PBEsol0 gives gallium at the cadmium position in hexagonal CdTe (5.56% Ga doping) a net magnetic moment of the simulation cell (spin only) of 0.999 Bohr magnetons and a highest spin moment of any atom of 0.125 Bohr magnetons.